Calculated properties

DFT-r2SCAN run on CaGeS2 (Pmc2_1, no. 26), at 300 K finished: frequency at which the normalised accumulated lattice thermal conductivity reaches 50% = 68 cm-1, frequency at which the normalised accumulated lattice thermal conductivity reaches 90% = 205 cm-1
r²SCAN+U run on BaCoP2O7 (P-1), at 300 K finished: frequency at which the normalised accumulated lattice thermal conductivity reaches 50% = 49 cm-1, frequency at which the normalised accumulated lattice thermal conductivity reaches 90% = 175 cm-1
DFT-r2SCAN run on CuCrHfS4 (Imma), at 600 K finished: frequency at which the normalised accumulated lattice thermal conductivity reaches 50% = 38 cm-1, frequency at which the normalised accumulated lattice thermal conductivity reaches 90% = 129 cm-1
DFT-r2SCAN run on LiCaMgSiN3 (C2/m), at 300 K finished: frequency at which the normalised accumulated lattice thermal conductivity reaches 50% = 96 cm-1, frequency at which the normalised accumulated lattice thermal conductivity reaches 90% = 340 cm-1
DFT-r2SCAN run on GdLa7O12 (I2_12_12_1, no. 24), at 300 K finished: frequency at which the normalised accumulated lattice thermal conductivity reaches 50% = 43 cm-1, frequency at which the normalised accumulated lattice thermal conductivity reaches 90% = 98 cm-1
r²SCAN+rVV10 run on Sr2ZnAs2 (Ibam), at 600 K finished: frequency at which the normalised accumulated lattice thermal conductivity reaches 50% = 44 cm-1, frequency at which the normalised accumulated lattice thermal conductivity reaches 90% = 123 cm-1
DFT-r2SCAN run on Ga4B6O15 (R3, no. 146), at 600 K finished: frequency at which the normalised accumulated lattice thermal conductivity reaches 50% = 66 cm-1, frequency at which the normalised accumulated lattice thermal conductivity reaches 90% = 129 cm-1
r²SCAN+rVV10 run on Sr2SiSe2S2 (P2_1/m, no. 11), at 300 K finished: frequency at which the normalised accumulated lattice thermal conductivity reaches 50% = 34 cm-1, frequency at which the normalised accumulated lattice thermal conductivity reaches 90% = 170 cm-1
DFT-r2SCAN run on NdCrOSe2 (C2/m), at 600 K finished: frequency at which the normalised accumulated lattice thermal conductivity reaches 50% = 67 cm-1, frequency at which the normalised accumulated lattice thermal conductivity reaches 90% = 151 cm-1
r²SCAN+U run on Co3Sb4O6F6 (R3, no. 146), at 300 K finished: frequency at which the normalised accumulated lattice thermal conductivity reaches 50% = 47 cm-1, frequency at which the normalised accumulated lattice thermal conductivity reaches 90% = 224 cm-1
r²SCAN+rVV10 run on NbS4 (C2/c, no. 15), at 300 K finished: frequency at which the normalised accumulated lattice thermal conductivity reaches 50% = 52 cm-1, frequency at which the normalised accumulated lattice thermal conductivity reaches 90% = 130 cm-1
DFT-r2SCAN run on PdP2O6 (Pmna, no. 53), at 600 K finished: frequency at which the normalised accumulated lattice thermal conductivity reaches 50% = 73 cm-1, frequency at which the normalised accumulated lattice thermal conductivity reaches 90% = 226 cm-1
DFT-r2SCAN run on tetragonal lutetium pyrogermanate, at 300 K finished: frequency at which the normalised accumulated lattice thermal conductivity reaches 50% = 54 cm-1, frequency at which the normalised accumulated lattice thermal conductivity reaches 90% = 98 cm-1
DFT-r2SCAN run on strontium dialuminate (C2/c, no. 15), at 600 K finished: frequency at which the normalised accumulated lattice thermal conductivity reaches 50% = 74 cm-1, frequency at which the normalised accumulated lattice thermal conductivity reaches 90% = 387 cm-1
r²SCAN+rVV10 run on GeSiSe3 (C2/m, no. 12), at 600 K finished: frequency at which the normalised accumulated lattice thermal conductivity reaches 50% = 54 cm-1, frequency at which the normalised accumulated lattice thermal conductivity reaches 90% = 137 cm-1
DFT-r2SCAN run on Sc3GaO6 (Cmc21), at 600 K finished: frequency at which the normalised accumulated lattice thermal conductivity reaches 50% = 84 cm-1, frequency at which the normalised accumulated lattice thermal conductivity reaches 90% = 291 cm-1
r²SCAN+U run on RhFeBaO6 (P312, no. 149), at 600 K finished: frequency at which the normalised accumulated lattice thermal conductivity reaches 50% = 65 cm-1, frequency at which the normalised accumulated lattice thermal conductivity reaches 90% = 268 cm-1
DFT-r2SCAN run on Rb3P6N11 (P4_132, no. 213), at 300 K finished: frequency at which the normalised accumulated lattice thermal conductivity reaches 50% = 56 cm-1, frequency at which the normalised accumulated lattice thermal conductivity reaches 90% = 474 cm-1
DFT-r2SCAN run on ordered FeSe0.5S1.5 (Pm, no. 6), at 600 K finished: frequency at which the normalised accumulated lattice thermal conductivity reaches 50% = 135 cm-1, frequency at which the normalised accumulated lattice thermal conductivity reaches 90% = 251 cm-1
r²SCAN+rVV10 run on ScLiCs2Cl6 (R-3m, no. 166), at 300 K finished: frequency at which the normalised accumulated lattice thermal conductivity reaches 50% = 29 cm-1, frequency at which the normalised accumulated lattice thermal conductivity reaches 90% = 83 cm-1
DFT-r2SCAN run on Ge3O4 (P42/mbc), at 600 K finished: frequency at which the normalised accumulated lattice thermal conductivity reaches 50% = 52 cm-1, frequency at which the normalised accumulated lattice thermal conductivity reaches 90% = 211 cm-1
r²SCAN+rVV10 run on Ta2Te3 (C2/m), at 600 K finished: frequency at which the normalised accumulated lattice thermal conductivity reaches 50% = 33 cm-1, frequency at which the normalised accumulated lattice thermal conductivity reaches 90% = 83 cm-1
DFT-r2SCAN run on CrAlMgS4 (Imma, no. 74), at 600 K finished: frequency at which the normalised accumulated lattice thermal conductivity reaches 50% = 68 cm-1, frequency at which the normalised accumulated lattice thermal conductivity reaches 90% = 201 cm-1
DFT-r2SCAN run on LiZrNiGa (F-43m), at 600 K finished: frequency at which the normalised accumulated lattice thermal conductivity reaches 50% = 115 cm-1, frequency at which the normalised accumulated lattice thermal conductivity reaches 90% = 171 cm-1